crystal  symmetry  functional  result
TiS5  #63  r2SCAN+rVV10  solar energy absorption of an opaque layer 60 %; T_lum (film thickness 10 nm) 34 %; hyperbolic bandwidth 0.00 eV; mean ε2 over 800–2500 nm (interband only, no Drude term) 13
Sr5Ca2Sn3N2  Cmmm  r2SCAN  solar energy absorption of an opaque layer 62 %; T_lum (film thickness 10 nm) 35 %; hyperbolic bandwidth 0.00 eV; mean ε2 over 800–2500 nm (interband only, no Drude term) 6.0
LaBi2F11  #72  r2SCAN  solar energy absorption of an opaque layer 73 %; T_lum (film thickness 10 nm) 98 %; hyperbolic bandwidth 0.90 eV; mean ε2 over 800–2500 nm (interband only, no Drude term) 5.3
VCrMnAl  #216  r2SCAN  solar energy absorption of an opaque layer 47 %; T_lum (film thickness 10 nm) 23 %; mean ε2 over 800–2500 nm (interband only, no Drude term) 32
Eu5Bi3  P63/mcm  r2SCAN+rVV10  solar energy absorption of an opaque layer 62 %; T_lum (film thickness 10 nm) 35 %; hyperbolic bandwidth 0.00 eV; mean ε2 over 800–2500 nm (interband only, no Drude term) 10
CaRu4Ge6  I-42m  r2SCAN  solar energy absorption of an opaque layer 54 %; T_lum (film thickness 10 nm) 28 %; hyperbolic bandwidth 0.00 eV; mean ε2 over 800–2500 nm (interband only, no Drude term) 23
OsGe2  C2/m  r2SCAN  solar energy absorption of an opaque layer 55 %; T_lum (film thickness 10 nm) 25 %; hyperbolic bandwidth 0.00 eV; mean ε2 over 800–2500 nm (interband only, no Drude term) 7.1
DyAgGe  #189  r2SCAN  solar energy absorption of an opaque layer 51 %; T_lum (film thickness 10 nm) 24 %; hyperbolic bandwidth 0.00 eV; mean ε2 over 800–2500 nm (interband only, no Drude term) 18
NiMnTe  F-43m  r2SCAN  solar energy absorption of an opaque layer 55 %; T_lum (film thickness 10 nm) 24 %; mean ε2 over 800–2500 nm (interband only, no Drude term) 4.7
InSn2Sb  I-42d  r2SCAN+rVV10  solar energy absorption of an opaque layer 53 %; T_lum (film thickness 10 nm) 26 %; hyperbolic bandwidth 0.00 eV; mean ε2 over 800–2500 nm (interband only, no Drude term) 16
Sr2InSn2  #12  r2SCAN  solar energy absorption of an opaque layer 49 %; T_lum (film thickness 10 nm) 20 %; hyperbolic bandwidth 0.00 eV; mean ε2 over 800–2500 nm (interband only, no Drude term) 21
EuSn2P2  #166  r2SCAN+rVV10  solar energy absorption of an opaque layer 54 %; T_lum (film thickness 10 nm) 28 %; hyperbolic bandwidth 0.00 eV; mean ε2 over 800–2500 nm (interband only, no Drude term) 15
WTe2 (tungsten ditelluride)  #12  r2SCAN+rVV10  solar energy absorption of an opaque layer 61 %; T_lum (film thickness 10 nm) 38 %; hyperbolic bandwidth 0.00 eV; mean ε2 over 800–2500 nm (interband only, no Drude term) 10
Cd2SnSiAs4  I-42m  r2SCAN+rVV10  solar energy absorption of an opaque layer 65 %; T_lum (film thickness 10 nm) 48 %; hyperbolic bandwidth 0.00 eV; mean ε2 over 800–2500 nm (interband only, no Drude term) 4.8
Rb2LiNiCl6  #164  r2SCAN+U+rVV10  solar energy absorption of an opaque layer 84 %; T_lum (film thickness 10 nm) 97 %; hyperbolic bandwidth 0.17 eV; mean ε2 over 800–2500 nm (interband only, no Drude term) 2.5
1T-lithium vanadium disulfide  -  r2SCAN  solar energy absorption of an opaque layer 72 %; T_lum (film thickness 10 nm) 64 %; mean ε2 over 800–2500 nm (interband only, no Drude term) 8.4
Ca4Te3  #166  r2SCAN+rVV10  solar energy absorption of an opaque layer 77 %; T_lum (film thickness 10 nm) 69 %; hyperbolic bandwidth 0.05 eV; mean ε2 over 800–2500 nm (interband only, no Drude term) 4.5
CuInTe2 (copper indium telluride)  #160  r2SCAN+rVV10  solar energy absorption of an opaque layer 67 %; T_lum (film thickness 10 nm) 51 %; hyperbolic bandwidth 0.00 eV; mean ε2 over 800–2500 nm (interband only, no Drude term) 4.9
Sc4AlSnN  #63  r2SCAN  solar energy absorption of an opaque layer 50 %; T_lum (film thickness 10 nm) 31 %; hyperbolic bandwidth 0.00 eV; mean ε2 over 800–2500 nm (interband only, no Drude term) 26
hexagonal barium titanium selenide  -  r2SCAN+rVV10  solar energy absorption of an opaque layer 68 %; T_lum (film thickness 10 nm) 54 %; hyperbolic bandwidth 0.17 eV; mean ε2 over 800–2500 nm (interband only, no Drude term) 6.1
YFeC  #74  r2SCAN  solar energy absorption of an opaque layer 53 %; T_lum (film thickness 10 nm) 36 %; hyperbolic bandwidth 0.00 eV; mean ε2 over 800–2500 nm (interband only, no Drude term) 24
CeYS2F2  P4mm  r2SCAN  solar energy absorption of an opaque layer 81 %; T_lum (film thickness 10 nm) 89 %; mean ε2 over 800–2500 nm (interband only, no Drude term) 0.47
Y2Sc2Ge2C  #139  r2SCAN  solar energy absorption of an opaque layer 53 %; T_lum (film thickness 10 nm) 25 %; hyperbolic bandwidth 0.00 eV; mean ε2 over 800–2500 nm (interband only, no Drude term) 19
YIrP  #198  r2SCAN  solar energy absorption of an opaque layer 50 %; T_lum (film thickness 10 nm) 21 %; mean ε2 over 800–2500 nm (interband only, no Drude term) 26